{"formula": "cubic platinum", "sg": "Fm-3m", "case": "N bound to a monovacancy", "xc": "PBEsol on rescaled r²SCAN geometries", "remark": "not checked against measurements; run without spin, though r2SCAN would give the crystal moments; a site further from the vacancy may bind it more", "base-10 logarithm of the number of vacancies per host atom needed to bind half of the nitrogen atoms at 100 °C": -2.7, "base-10 logarithm of the number of vacancies per host atom needed to bind half of the nitrogen atoms at 400 °C": -2.0, "base-10 logarithm of the number of vacancies per host atom needed to bind half of the nitrogen atoms at 800 °C": -1.7}
{"formula": "orthorhombic titanium disilicide", "sg": "Fddd", "case": "N bound to the Si vacancy", "xc": "r²SCAN+rVV10 on rescaled r²SCAN geometries", "remark": "not checked against measurements", "base-10 logarithm of the number of vacancies per host atom needed to bind half of the nitrogen atoms at 100 °C": -16.8, "base-10 logarithm of the number of vacancies per host atom needed to bind half of the nitrogen atoms at 400 °C": -9.7, "base-10 logarithm of the number of vacancies per host atom needed to bind half of the nitrogen atoms at 800 °C": -6.3}
{"formula": "orthorhombic iridium monosilicide", "sg": "Pnma", "case": "N bound to the Si vacancy", "xc": "r²SCAN", "remark": "not checked against measurements", "base-10 logarithm of the number of vacancies per host atom needed to bind half of the nitrogen atoms at 100 °C": -14.4, "base-10 logarithm of the number of vacancies per host atom needed to bind half of the nitrogen atoms at 400 °C": -8.3, "base-10 logarithm of the number of vacancies per host atom needed to bind half of the nitrogen atoms at 800 °C": -5.5}
{"formula": "cubic platinum dialuminide", "sg": "Fm-3m", "case": "N bound to the Al vacancy", "xc": "r²SCAN", "remark": "not checked against measurements; a lower, broken-up form of the interstitial isn't counted", "base-10 logarithm of the number of vacancies per host atom needed to bind half of the nitrogen atoms at 100 °C": -12.7, "base-10 logarithm of the number of vacancies per host atom needed to bind half of the nitrogen atoms at 400 °C": -7.2, "base-10 logarithm of the number of vacancies per host atom needed to bind half of the nitrogen atoms at 800 °C": -4.7}
{"formula": "TiAl", "sg": "P4/mmm", "case": "N trapped at a vacancy of Ti", "xc": "RPBE on rescaled r²SCAN geometries", "remark": "not checked against measurements; run without spin, though r2SCAN would give the crystal moments; a site further from the vacancy may bind it more", "base-10 logarithm of the number of vacancies per host atom needed to bind half of the nitrogen atoms at 100 °C": -1.2, "base-10 logarithm of the number of vacancies per host atom needed to bind half of the nitrogen atoms at 400 °C": -1.1, "base-10 logarithm of the number of vacancies per host atom needed to bind half of the nitrogen atoms at 800 °C": -1.1}
{"formula": "tetragonal Ru2Al3", "sg": "I4/mmm", "case": "N bound to the Al vacancy, the lowest of the inequivalent Al sites", "xc": "PBEsol on rescaled r²SCAN geometries", "remark": "not checked against measurements", "base-10 logarithm of the number of vacancies per host atom needed to bind half of the nitrogen atoms at 100 °C": -12.4, "base-10 logarithm of the number of vacancies per host atom needed to bind half of the nitrogen atoms at 400 °C": -7.1, "base-10 logarithm of the number of vacancies per host atom needed to bind half of the nitrogen atoms at 800 °C": -4.7}
{"formula": "cubic nickel monoaluminide", "sg": "Pm-3m", "case": "N bound to the Al vacancy", "xc": "r²SCAN+rVV10 on rescaled r²SCAN geometries", "remark": "not checked against measurements; the lone vacancy reconstructs, with one Ni atom moved from its own site to a site of Al", "base-10 logarithm of the number of vacancies per host atom needed to bind half of the nitrogen atoms at 100 °C": -16.3, "base-10 logarithm of the number of vacancies per host atom needed to bind half of the nitrogen atoms at 400 °C": -9.1, "base-10 logarithm of the number of vacancies per host atom needed to bind half of the nitrogen atoms at 800 °C": -5.7}
{"formula": "Co", "sg": "Fm-3m", "case": "N trapped at a vacancy, ferromagnetic", "xc": "PBEsol on rescaled RPBE geometries", "remark": "not checked against measurements", "base-10 logarithm of the number of vacancies per host atom needed to bind half of the nitrogen atoms at 100 °C": -6.4, "base-10 logarithm of the number of vacancies per host atom needed to bind half of the nitrogen atoms at 400 °C": -3.9, "base-10 logarithm of the number of vacancies per host atom needed to bind half of the nitrogen atoms at 800 °C": -2.7}
{"formula": "tetragonal copper dialuminide", "sg": "I4/mcm", "case": "N bound to the Cu vacancy", "xc": "PBEsol on rescaled r²SCAN geometries", "remark": "not checked against measurements", "base-10 logarithm of the number of vacancies per host atom needed to bind half of the nitrogen atoms at 100 °C": -4.0, "base-10 logarithm of the number of vacancies per host atom needed to bind half of the nitrogen atoms at 400 °C": -2.7, "base-10 logarithm of the number of vacancies per host atom needed to bind half of the nitrogen atoms at 800 °C": -2.1}
{"formula": "IrAl", "sg": "Pm-3m", "case": "N trapped at a vacancy of Ir", "xc": "PBEsol on rescaled r²SCAN geometries", "remark": "not checked against measurements; the real crystal is probably full of vacancies, unlike this ideal one", "base-10 logarithm of the number of vacancies per host atom needed to bind half of the nitrogen atoms at 100 °C": -31.0, "base-10 logarithm of the number of vacancies per host atom needed to bind half of the nitrogen atoms at 400 °C": -17.1, "base-10 logarithm of the number of vacancies per host atom needed to bind half of the nitrogen atoms at 800 °C": -10.7}
{"formula": "cubic columbium", "sg": "Im-3m", "case": "N bound to a monovacancy", "xc": "RPBE on rescaled r²SCAN geometries", "remark": "not checked against measurements", "base-10 logarithm of the number of vacancies per host atom needed to bind half of the nitrogen atoms at 100 °C": -4.5, "base-10 logarithm of the number of vacancies per host atom needed to bind half of the nitrogen atoms at 400 °C": -2.9, "base-10 logarithm of the number of vacancies per host atom needed to bind half of the nitrogen atoms at 800 °C": -2.2}
{"formula": "cubic wolfram", "sg": "Im-3m", "case": "N bound to a monovacancy", "xc": "PBEsol on rescaled r²SCAN geometries", "remark": "not checked against measurements", "base-10 logarithm of the number of vacancies per host atom needed to bind half of the nitrogen atoms at 100 °C": -34.9, "base-10 logarithm of the number of vacancies per host atom needed to bind half of the nitrogen atoms at 400 °C": -19.4, "base-10 logarithm of the number of vacancies per host atom needed to bind half of the nitrogen atoms at 800 °C": -12.3}
{"formula": "Mo", "sg": "Im-3m", "case": "N trapped at a vacancy", "xc": "r²SCAN", "remark": "not checked against measurements", "base-10 logarithm of the number of vacancies per host atom needed to bind half of the nitrogen atoms at 100 °C": -27.0, "base-10 logarithm of the number of vacancies per host atom needed to bind half of the nitrogen atoms at 400 °C": -15.1, "base-10 logarithm of the number of vacancies per host atom needed to bind half of the nitrogen atoms at 800 °C": -9.5}
{"formula": "Al3Sc", "sg": "Pm-3m", "case": "N trapped at a vacancy of Al", "xc": "RPBE on rescaled r²SCAN geometries", "remark": "not checked against measurements", "base-10 logarithm of the number of vacancies per host atom needed to bind half of the nitrogen atoms at 100 °C": -9.4, "base-10 logarithm of the number of vacancies per host atom needed to bind half of the nitrogen atoms at 400 °C": -5.5, "base-10 logarithm of the number of vacancies per host atom needed to bind half of the nitrogen atoms at 800 °C": -3.7}